First-principles data

We ran r2SCAN+rVV10 on a short-circuited TiN(111)/Hf0.5Zr0.5O2(001)/TiN(111) capacitor with a polar Pca2_1 film and Ti-terminated electrodes (thickness 8 cation planes, ordered alloy, NaCl-type TiN strained to the film, abrupt single-domain model, cubic fluorite as the polarization reference, top interface with 1/6 additional O per outermost cation, polarization up (toward the top)) (remark: not checked against measurements; sensitive to spin) and found that its displacement field D in the middle of the film is 53.0 μC/cm².
We ran r2SCAN+rVV10 on tetragonal (P4mm) PbTiO3(001) sandwiched between short-circuited V(001) electrodes (16 cation planes thick, ending in TiO2 below and PbO above, bcc V strained to fit the film, abrupt single-domain model, polarized away from the top interface) (remark: not checked against measurements; the electrode is strained by up to 7.9%; sensitive to the k-mesh; carriers spilled into the film in r2SCAN+rVV10, so barriers and fields reflect a pinned band edge, not the interface) and found that its displacement field D in the middle of the film is 85.4 μC/cm².